Sb hopping along Si³⁺-O-Si⁴⁺ at a thick rough Si(001)/SiO2 interface, model E (across 7: Si-O-Si 129°)
functional: HSE06 (CP2K, on a learned potential's structure, spin orbit: False)
energy of formation relative to the atom in the silicon crystal: 2.17 eV
migration barrier height ΔE_m: 1.17 eV

Ga substituting for Si in plane 2 (site 3, 4 Si neighbors) at the a-Zr0.50Si0.50/Si interface, sample 1
functional: a tunnelling model on HSE06+SOC
base-10 logarithm of the contact resistivity in Ω·cm²: -9.01

a Σ5(210) grain boundary in Rh with Si in hole 1 and Si in hole 2
functional: PET-MAD (a learned potential)
segregation energy per defect: -0.915 eV
E_GB: -0.442 J m⁻²
grain boundary excess volume: 1.61 Å

substitutional Sb on Si site 1 (1 Ge and 3 Si neighbors) in layer 4 of the a-Ti0.50(Si,Ge)0.50/Si0.5Ge0.5 interface (sample 2)
functional: a tunnelling model on r2SCAN (VASP, relaxed, spin orbit: False)
base-10 logarithm of the contact resistivity in Ω·cm²: -9.48

H3Si-GeH3 bond activation by insertion of BCl
functional: MP2 (Psi4)
E(TS) − E(separated reactants) for insertion: 48.70 kJ mol⁻¹
net energy change from reactants to products: -224.92 kJ mol⁻¹
singlet–triplet splitting of the attacking species: 217.95 kJ mol⁻¹

(21-30) boundary between ruthenium grains with interstitial oxygen impurities in cavities 1 and 2
functional: PET-MAD (a learned potential)
segregation energy per defect: -1.62 eV
E_GB: -0.194 J m⁻²
grain boundary excess volume: 0.513 Å

a Σ19(116) grain boundary in Cu with C in hole 1 and S in hole 2 and C for its roomy atom and S for its tight atom
functional: PET-MAD (a learned potential)
segregation energy per defect: -0.556 eV
E_GB: -0.119 J m⁻²
grain boundary excess volume: 1.51 Å

wide sample 3 of the contact of amorphous Ti0.50Si0.50 on silicon with Si replaced by As at plane 2, site 1 (4 Si neighbours)
functional: a tunnelling model on r2SCAN (our DFT code, unrelaxed)
base-10 logarithm of the contact resistivity in Ω·cm²: -9.37

oxygen on a monolayer of Os on Rh on Os(0001)
functional: the mean of r2SCAN and BEEF-vdW
E_ads(O) at 1/4 ML: -2.67 eV
E_ads(O) from 1/4 to 1/2 ML: -2.34 eV
differential O adsorption energy from 1/2 to 1 ML: -1.63 eV
ΔΦ at 1/4 ML: -0.046 eV
perpendicular stretch frequency ν_⊥ of O adatoms at 1/4 ML: 503 cm^-1
energy to exchange the top two layers with adsorbed oxygen: -0.10 eV/atom

a (10-13) grain boundary in Ru with C for its roomy atom and S for its tight atom
functional: PET-MAD (a learned potential)
segregation energy per defect: 0.0353 eV
E_GB: 0.673 J m⁻²
grain boundary excess volume: 1.02 Å

Pb migration along Si⁰–Sn–O (Sn on the Si³⁺ site) at the Si(110)/SiO2 interface (model A, entry 1, Si–Si = 2.33 Å, ∠Si–O–Si = 125°)
functional: PET-MAD (a learned potential)
energy of formation relative to the atom in the silicon crystal: 1.74 eV
final-state energy relative to the initial state of the hop: -0.594 eV

sample 14 of silicon contacted by amorphous Ti0.50Si0.50 with the Si atom at site 4 of plane 2 (adjacent to 3 Ti and 3 Si) replaced by Sb
functional: r2SCAN (VASP, relaxed, cutoff ev: 420, force limit: 0.015, spin orbit: False)
segregation energy relative to the bulk: -0.742 eV
change in electron Schottky barrier height: -0.0604 eV
dopant-induced volume change: 13.8 Å3

C for Si in plane 3 (site 1, with 4 Si as neighbours) at a contact of amorphous Zr0.50Si0.50 on Si, sample 3
functional: a tunnelling model on r2SCAN (VASP, relaxed)
base-10 logarithm of the contact resistivity in Ω·cm²: -9.28

O_ads on Ti(0001) (O2 dose 3 L, dosing temperature 350 K)
functional: kinetic Monte Carlo on PET-MAD (a learned potential)
coverage of adsorbed oxygen: 0.55 ML

Σ3(112) iridium grain boundary with hydrogen in interstice 1 and silicon replacing the host atom at the tight site
functional: PET-MAD (a learned potential)
segregation energy per defect: -0.276 eV
grain boundary excess volume: 0.979 Å

O hopping along Si²⁺-NH(for O)-Si⁴⁺ at a Si(001)/SiO2 interface, model B (across 22: Si-O-Si 151°)
functional: r2SCAN (VASP, on a learned potential's structure)
energy of formation relative to the atom in the silicon crystal: 2.61 eV
migration barrier height ΔE_m: 1.38 eV